DFT results

## AlLi3F6 [C2/c]
r²SCAN shifted to the HSE06 gap results
n∞: 1.36
high-frequency dielectric constant ε∞: 1.86
optical constant n at 589 nm: 1.37
zero-frequency electronic birefringence Δn(0): 0.003
double refraction for 589 nm light: 0.003
Abbe number: 140
observed: AlLi3F6 (Pna21): refractive index = 1.3714

## Ag2SbSiTe4 [Fmm2]
r²SCAN+rVV10 results
compression modulus: 39 GPa

## Mn8BaO16 [P2/c]
r²SCAN+U results
ΔE_hull: 0.0 meV atom⁻¹
calculated density: 4.93 g/cm^3
observed: Mn8BaO16 (hollandite): density = 4.95 g/cm³

## Y3ZnGe3 [C2/m]
r²SCAN results
ωp: 2.31 eV
Fermi velocity vF (rms): 3.17 ×10⁵ m/s
ρλ: 32.5 ×10⁻¹⁶ Ω m²
ħω_p,min: 1.64 eV
largest principal plasma frequency: 2.94 eV
ρ × λ (best axis): 20.8 ×10⁻¹⁶ Ω m²

## LaBa2NaF8 [I-4m2]
r²SCAN + spin-orbit coupling results
VB spin splitting: 2 meV
valence-band spin-splitting strength αv: 0.05 eV Å
CB spin splitting: 12 meV

## Zr3Sc [P63/mmc]
r²SCAN results
ε2 at 3 eV excluding the intraband (Drude) term: 16
ε2 at 5 eV excluding the intraband (Drude) term: 7.3

## NiSc2GeSi [C2/m]
r²SCAN results
resistivity × MFP, worst axis: 29.7 ×10⁻¹⁶ Ω m²
transport spin polarization Pt: 12 %

## MoTa7 [Cmmm]
r²SCAN results
occupation n_5d per Ta atom: 4.0
tantalum 5d band centre (filled states only, Fermi level at zero): -1.79 eV
occupation n_4d per Mo atom: 5.4
molybdenum 4d band centre (filled states only, Fermi level at zero): -1.95 eV

## SnLaS [P4/nmm]
HSE06 results
computed energy band gap: 0.00 eV

## MnO2 [P42/m]
r²SCAN+U results
formation energy from the elements: -1.81 eV/atom
observed: MnO2 (TiO2 type): formation enthalpy = -520 kJ/mol

## InTi4GeC2 [P-6m2]
r²SCAN results
V/N: 14.2 Å3/atom

## PtV2Ti [P42/mmc]
r²SCAN results
absolute value of the nuclear quadrupole coupling constant of vanadium: 1.71 MHz
V NQR frequency ν_NQR (highest line): 0.362 MHz

## NaLaN4H8 [Cc]
r²SCAN results
closest N–H contact distance: 1.02 Å
closest La–N contact distance: 2.46 Å
closest Na–N contact distance: 2.51 Å

## Cu3GeO4 [Pmn21]
r²SCAN results
saturation magnetic polarisation Js: 0.13 T
Fermi-level spin polarization: -100 %

## RhCoZrMg [F-43m]
r²SCAN results
N(EF): 0.39 per eV per atom

## C13H9NO5 [P-1]
r²SCAN+rVV10 results
average partial charge on carbon by Bader partitioning: 0.49 e
average partial charge on hydrogen by Bader partitioning: 0.09 e
average partial charge on oxygen by Bader partitioning: -1.19 e
average partial charge on nitrogen by Bader partitioning: -1.29 e

## MgNiGeO4 [Imma]
r²SCAN+U results
Pugh ratio (K/G): 2.23
longitudinal speed of sound: 7.48 km s⁻¹
transverse speed of sound: 3.96 km s⁻¹
average elastic wave velocity vm: 4.43 km s⁻¹
θD: 606 K
minimal lattice thermal conductivity (k_min): 1.8 W/m-K

## Gd2Ge2O7 [P1]
r²SCAN results
elastic stiffness constant C45: 1.9 GPa
elastic stiffness constant C46: -2.5 GPa
elastic stiffness constant C56: -10.1 GPa

## Sn3Pt2La3 [Cmcm]
r²SCAN results
La 5d PDOS at EF (states/eV/La atom): 0.39
La 4f PDOS at EF (states/eV/La atom): 0.058
Pt 5d PDOS at EF (states/eV/Pt atom): 0.16
Sn 5s PDOS at EF (states/eV/Sn atom): 0.018
Sn 5p PDOS at EF (states/eV/Sn atom): 0.25

## Zn2Pt9Ti [P4/mmm]
r²SCAN results
ε2 at 3 eV excluding the intraband (Drude) term: 18
ε2 at 5 eV excluding the intraband (Drude) term: 5.5

## C9H7BN10 [P-1]
r²SCAN+rVV10 results
V/N: 10.5 Å3/atom

## MnLiCs2S4 [Fddd]
r²SCAN+rVV10 shifted to the HSE06 gap results
n∞: 2.25
high-frequency dielectric constant ε∞: 5.08
optical constant n at 589 nm: 2.67
zero-frequency electronic birefringence Δn(0): 0.056
double refraction for 589 nm light: 0.660
direct absorption onset at α = 1 μm⁻¹: 1.93 eV

## NiAs2O4 [P42/mbc]
HSE06 results
largest sphere-integrated Ni moment magnitude: 1.71 Bohr magnetons

## TaNbRh2Sn2 [Pm]
r²SCAN results
avg. Bader vol. (Ta): 16.1 Å3
avg. Bader vol. (Nb): 15.7 Å3
avg. Bader vol. (Rh): 21.4 Å3
avg. Bader vol. (Sn): 21.1 Å3

## GaCuY2 [P4/mmm]
r²SCAN results
occupation n_4d per Y atom: 2.1
yttrium 4d band centre (filled states only, Fermi level at zero): -2.06 eV
occupation n_3d per Cu atom: 9.7
copper 3d band centre (filled states only, Fermi level at zero): -3.01 eV
occupation n_4s per Ga atom: 1.2
gallium 4s band centre (filled states only, Fermi level at zero): -6.46 eV

## CeCo4B [P6/mmm]
r²SCAN results
Re(ε) at 633 nm: -2.7
imaginary permittivity ε″ at 633 nm: 27

## Gd2BaO4 [Fd-3m], 155Gd Mössbauer parameters
r²SCAN results
Gd isomer shift relative to the SmPd3 source: 0.52 mm/s
Mössbauer quadrupole coupling of gadolinium: -9.79 mm/s
EFG tensor eigenvalue Vzz for Gd: -22.2 ×10²¹ V/m²
Gd quadrupolar asymmetry parameter ηQ: 0.00

## Pb2OBrF [Cmme]
r²SCAN results
EFG tensor eigenvalue Vzz for Pb: -36.3 ×10²¹ V/m²
Pb quadrupolar asymmetry parameter ηQ: 0.87
EFG tensor eigenvalue Vzz for O: -0.40 ×10²¹ V/m²
O quadrupolar asymmetry parameter ηQ: 0.37
absolute value of the nuclear quadrupole coupling constant of oxygen: 0.249 MHz
O NQR frequency ν_NQR (highest line): 0.073 MHz

## Rb6At2Cl3 [C2/m]
r²SCAN+rVV10 results
avg. Bader vol. (Rb): 33.7 Å3
avg. Bader vol. (At): 69.6 Å3
avg. Bader vol. (Cl): 42.9 Å3

## Ca2Sn3O8 [P63mc]
r²SCAN results
me*: 0.37 m_e

## Rh4YLa [F-43m]
r²SCAN results
N(EF): 0.44 per eV per atom

## Ga2IrLa8 [C2/m]
r²SCAN results
closest La–Ir contact distance: 3.02 Å
closest La–Ga contact distance: 3.19 Å